crystal; symmetry; case; theory; remark; result
B2 ScAl; Pm-3m; -; WC; -; near-Fermi-level density of states (DOS, window half-width ≈ 0.4 eV) 0.530 states/eV per atom
Mn2Fe2Co; R-3m, no. 166; -; r2SCAN meta-GGA; -; near-Fermi-level density of states (DOS, window half-width ≈ 0.2 eV) 1.412 states/eV per atom
CsKMg2Sb2; P4mm, no. 99; -; HSE06 hybrid DFT; -; calculated E_gap 1.6 eV
(100)-oriented Pt3Pd7 surface; C2/m, no. 12; thickness t = 13.7 Å; r2SCAN meta-GGA; -; "average distance from each atom to its closest neighbor 2.694 Å; separation of the film's two opposite outermost atomic planes 12.34 Å; min. internuclear distance 2.628 Å"
LaY2InO; P4/mmm, no. 123; neutral antisite lanthanum on the indium sublattice, cell size N_atoms = 30; GGA-PBEsol; -; near-Fermi-level density of states (DOS, window half-width ≈ 0.4 eV) 0.726 states/eV per atom
Sn2S3Se; P-1, no. 2; two-dimensional crystal, thickness 1 layer; PBEsol+D3(BJ); -; valence band maximum below the vacuum level 6.5 eV
HfSnS4; Pmc21, no. 26; two-dimensional crystal, thickness 1 layer; HSE06+D3; -; calculated E_gap 1.2 eV
wurtzite boron monophosphide; -; boron-site selenium, on 1 of 36 sublattice sites; r2SCAN meta-GGA; -; "unit-cell edge length a 3.215 Å; cell parameter along the c axis 5.317 Å; average distance from the dopant site to its 4 nearest neighbors 2.367 Å; ΔV/V (per-atom volumes) 1.958 %"
YInGeS4; P21, no. 4; -; HISS; -; "calculated largest E_g near the Fermi energy 2.709 eV; calculated electronic gap between occupied and empty levels 2.709 eV"
(001)-oriented dilithium peroxide surface; Pnma, no. 62; thickness t = 9.2 Å; SevenNet-l3i5 (machine-learned potential); -; specific surface energy 0.6 J m-2
TiSn3S2Se6; P3m1, no. 156; neutral antisite selenium on the sulfur sublattice (site 2 of 2), 36-atom host supercell, chemical potentials taken from the elemental phases; HSE06+D3(BJ); doubtful: it includes the strain energy of another functional's geometry; energy of formation 0.1 eV
BeZn3TeS3; R3m, no. 160; -; GGA-PBEsol; -; atomic volume 20 Å^3/atom